First-principles data

r2SCAN+rVV10 gives the reaction Si(SiH3)4(g) + H* → Si(SiH3)3* + SiH4(g) (exchange with a surface group; the two bonds swap partners) at a surface Ge atom on H-terminated Ge(111) (slab model with a 1.25 nm² lateral cell) a length of the new Si-Ge bond in the product of 2.41 Å.